[PBEsol+DMFT] Rb2NiBr5 (I4mm), on the lattice of Cs2NiBr5: largest screened d-shell local moment in the paramagnetic phase = 1.041 Bohr magnetons, maximum instantaneous local moment of a d shell = 1.399 Bohr magnetons
[PBEsol+DMFT] TiSnTe4 (P3m1), -1.5% biaxial strain in the (0001) plane: largest screened d-shell local moment in the paramagnetic phase = 0.098 Bohr magnetons, maximum instantaneous local moment of a d shell = 1.515 Bohr magnetons, quasiparticle mass renormalisation = 1.056
[PBEsol+DMFT] Na2MnGeS4 (I-4, #82): largest screened d-shell local moment in the paramagnetic phase = 4.751 Bohr magnetons, maximum instantaneous local moment of a d shell = 4.777 Bohr magnetons
[PBEsol+DMFT] vanadium dioxide (P6_3/mmc, #194): largest screened d-shell local moment in the paramagnetic phase = 0.449 Bohr magnetons, maximum instantaneous local moment of a d shell = 1.596 Bohr magnetons, quasiparticle mass renormalisation = 1.661
[PBEsol+DMFT] Nb2FePtSn2 (I-42d, #122), -3% biaxial strain in the (100) plane: largest screened d-shell local moment in the paramagnetic phase = 0.057 Bohr magnetons, maximum instantaneous local moment of a d shell = 1.733 Bohr magnetons
[PBEsol+DMFT] V2SSe2Te (P3m1, #156): largest screened d-shell local moment in the paramagnetic phase = 0.829 Bohr magnetons, maximum instantaneous local moment of a d shell = 2.025 Bohr magnetons, quasiparticle mass renormalisation = 1.795
[PBEsol+DMFT] ScRh2PtB (P4/mmm, #123): largest screened d-shell local moment in the paramagnetic phase = 0.034 Bohr magnetons, maximum instantaneous local moment of a d shell = 1.186 Bohr magnetons
[PBEsol+DMFT] SrRu2Ga3 (P6/mmm, #191): largest screened d-shell local moment in the paramagnetic phase = 0.188 Bohr magnetons, maximum instantaneous local moment of a d shell = 1.453 Bohr magnetons, quasiparticle mass renormalisation = 1.243
[PBEsol+DMFT] FeB-type titanium monosilicide (Pnma, #62), +3.38% shear strain between [100] and [010]: largest screened d-shell local moment in the paramagnetic phase = 0.064 Bohr magnetons, maximum instantaneous local moment of a d shell = 1.639 Bohr magnetons, quasiparticle mass renormalisation = 1.139
[PBEsol+DMFT] CaNi2AgZn2 (P-3m1, #164), on the lattice of CaAu2AgZn2: largest screened d-shell local moment in the paramagnetic phase = 0.092 Bohr magnetons, maximum instantaneous local moment of a d shell = 0.909 Bohr magnetons, quasiparticle mass renormalisation = 1.296
[PBEsol+DMFT] Fe3PbGe2 (P-6m2, #187): largest screened d-shell local moment in the paramagnetic phase = 1.555 Bohr magnetons, maximum instantaneous local moment of a d shell = 2.203 Bohr magnetons, quasiparticle mass renormalisation = 3.879
[PBEsol+DMFT] Mg4Mn4Si3Ge (I4mm, #107), +0.5% uniaxial strain along [110] (remark: not the ground state; doubtful: the result may owe much to the strain of another method's geometry): largest screened d-shell local moment in the paramagnetic phase = 2.425 Bohr magnetons, maximum instantaneous local moment of a d shell = 2.901 Bohr magnetons
[PBEsol+DMFT] Ta2MoC2Si (I4mm, #107): largest screened d-shell local moment in the paramagnetic phase = 0.130 Bohr magnetons, maximum instantaneous local moment of a d shell = 1.720 Bohr magnetons, quasiparticle mass renormalisation = 1.043
[PBEsol+DMFT] CrCo8 (I4/mmm, #139): largest screened d-shell local moment in the paramagnetic phase = 0.452 Bohr magnetons, maximum instantaneous local moment of a d shell = 2.092 Bohr magnetons, quasiparticle mass renormalisation = 1.790
[PBEsol+DMFT] Nb2Ir3 (Immm, #71): largest screened d-shell local moment in the paramagnetic phase = 0.060 Bohr magnetons, maximum instantaneous local moment of a d shell = 1.702 Bohr magnetons, quasiparticle mass renormalisation = 1.045
[PBEsol+DMFT] HfZrMn4 (F-43m, #216), +1% uniaxial strain along [110], other dimensions held: largest screened d-shell local moment in the paramagnetic phase = 0.861 Bohr magnetons, maximum instantaneous local moment of a d shell = 2.206 Bohr magnetons, quasiparticle mass renormalisation = 1.886
[PBEsol+DMFT] cubic titanium monocarbide, +1.5% uniaxial strain along [001]: largest screened d-shell local moment in the paramagnetic phase = 0.000 Bohr magnetons, maximum instantaneous local moment of a d shell = 1.484 Bohr magnetons, quasiparticle mass renormalisation = 1.039
[PBEsol+DMFT] Cu2InMnSe4 (I-42m, #121): largest screened d-shell local moment in the paramagnetic phase = 4.345 Bohr magnetons, maximum instantaneous local moment of a d shell = 4.409 Bohr magnetons
[PBEsol+DMFT] L12 VPd3: largest screened d-shell local moment in the paramagnetic phase = 1.752 Bohr magnetons, maximum instantaneous local moment of a d shell = 2.454 Bohr magnetons, quasiparticle mass renormalisation = 2.614
[PBEsol+DMFT] LaMnRuP2 (I-4m2, #119): largest screened d-shell local moment in the paramagnetic phase = 0.549 Bohr magnetons, maximum instantaneous local moment of a d shell = 2.000 Bohr magnetons, quasiparticle mass renormalisation = 1.348
[PBEsol+DMFT] AgNi2Ga (P4/mmm, #123), on the lattice of PdNi2Ga: largest screened d-shell local moment in the paramagnetic phase = 0.084 Bohr magnetons, maximum instantaneous local moment of a d shell = 0.982 Bohr magnetons, quasiparticle mass renormalisation = 1.476
[PBEsol+DMFT] TaRuFe4 (F-43m, #216): largest screened d-shell local moment in the paramagnetic phase = 0.948 Bohr magnetons, maximum instantaneous local moment of a d shell = 1.990 Bohr magnetons, quasiparticle mass renormalisation = 2.242
[PBEsol+DMFT] RuAu (Fddd, #70): largest screened d-shell local moment in the paramagnetic phase = 0.271 Bohr magnetons, maximum instantaneous local moment of a d shell = 1.610 Bohr magnetons, quasiparticle mass renormalisation = 1.296
[PBEsol+DMFT] MgVO3 (Cmcm), +1.6% biaxial strain in the (100) plane: largest screened d-shell local moment in the paramagnetic phase = 1.016 Bohr magnetons, maximum instantaneous local moment of a d shell = 1.587 Bohr magnetons
[PBEsol+DMFT] Au2NiIn (I-4m2, #119), on the lattice of Au2AgIn: largest screened d-shell local moment in the paramagnetic phase = 0.339 Bohr magnetons, maximum instantaneous local moment of a d shell = 1.001 Bohr magnetons, quasiparticle mass renormalisation = 1.934
[PBEsol+DMFT] NiAg3 (Pm-3m, #221): largest screened d-shell local moment in the paramagnetic phase = 0.546 Bohr magnetons, maximum instantaneous local moment of a d shell = 0.998 Bohr magnetons, quasiparticle mass renormalisation = 2.338
[PBEsol+DMFT] AgMn2InTe4 (I-42m, #121), -1.5% biaxial strain in the (001) plane: largest screened d-shell local moment in the paramagnetic phase = 4.812 Bohr magnetons, maximum instantaneous local moment of a d shell = 4.832 Bohr magnetons
[PBEsol+DMFT] Co3Cu (Immm, #71): largest screened d-shell local moment in the paramagnetic phase = 1.085 Bohr magnetons, maximum instantaneous local moment of a d shell = 1.685 Bohr magnetons, quasiparticle mass renormalisation = 3.110
[PBEsol+DMFT] LaCo (R-3m, #166): largest screened d-shell local moment in the paramagnetic phase = 0.326 Bohr magnetons, maximum instantaneous local moment of a d shell = 1.474 Bohr magnetons, quasiparticle mass renormalisation = 1.385
[PBEsol+DMFT] BeAg2TiSe4 (I-4, #82), at 3 GPa: largest screened d-shell local moment in the paramagnetic phase = 0.008 Bohr magnetons, maximum instantaneous local moment of a d shell = 1.493 Bohr magnetons
[PBEsol+DMFT] LaTiSi3 (P6_3/mmc, #194): largest screened d-shell local moment in the paramagnetic phase = 0.080 Bohr magnetons, maximum instantaneous local moment of a d shell = 1.609 Bohr magnetons, quasiparticle mass renormalisation = 1.082
[PBEsol+DMFT] Fe2Ni2Tl (R-3m, #166): largest screened d-shell local moment in the paramagnetic phase = 2.510 Bohr magnetons, maximum instantaneous local moment of a d shell = 2.730 Bohr magnetons